the gas-phase reaction CoCp(vtms)(CO) → CoCp(CO) + SiMe3(vinyl) (vtms: vinyltrimethylsilane) was studied in PBE0-D3(BJ), where its shortest Co-C distance to the leaving group in the reactant geometry equals 1.993 angstrom, its longest Co-C contact to the leaving ligand before dissociation, in the reactant equals 2.014 angstrom, its summed Wiberg-Mayer bond order to the departing ligand equals 1.00, its q_Bader(LG), reactant (LG = leaving group) equals -0.19 e and its electronic bond dissociation energy without fragment relaxation equals 170 kJ mol⁻¹.